| Compound | Symmetry | Method | Bulk modulus B<sub>0</sub> [GPa] |
|---|---|---|---|
| W<sub>2</sub>NiRu | P4/mmm, No. 123 | DFT (r2SCAN) | 305 |
| Sc<sub>6</sub>Co<sub>2</sub>Si | Immm, No. 71 | DFT (r2SCAN) | 86 |